Task: estimate the PBE result for Ta₂W (P4/mmm).
Answer: density of states within about 0.4 eV of the Fermi level 0.917 states/eV per atom

Task: estimate the PBE result for a neutral W vacancy in Ta2NbWC4 (P3m1) (32-atom cell).
Answer: density of states within about 0.4 eV of the Fermi level 0.267 states/eV per atom

Task: estimate the PBE result for RhPtNiAl₃ (C2).
Answer: density of states within about 0.4 eV of the Fermi level 0.455 states/eV per atom

Task: estimate the r2SCAN result for S substituting for N (site 4 of 4) in W3Mo5N8 (P-6m2) (4.17% S).
Answer: density of states within about 0.4 eV of the Fermi level 0.400 states/eV per atom

Q: What does PBE give for a neutral Al_B center in AlBAsSb (R3m) (cell size N_atoms = 28)?
A: The density of states within about 0.4 eV of the Fermi level is 0.189 states/eV per atom.

Q: What does PBEsol give for a neutral V_Hf center (site 2 of 2) in Hf₂ZrTa₃N₆ (P3m1) (cell size N_atoms = 48)?
A: The density of states within about 0.4 eV of the Fermi level is 0.252 states/eV per atom.

Task: estimate the PBEsol result for Nb₆BC₃ (Amm2).
Answer: density of states within about 0.4 eV of the Fermi level 0.400 states/eV per atom and energy of mixing from Nb3B2 and Nb3C2 in the P4/mbm structure 14.60 meV/atom

Q: What does PBE+D3(BJ)-ATM give for a neutral V_Pd center (next to 6 Pd and 6 Pt) in PtPd₂ (P3̄m1) (cell size N_atoms = 24) (remark: doubtful)?
A: The density of states within about 0.4 eV of the Fermi level is 1.506 states/eV per atom.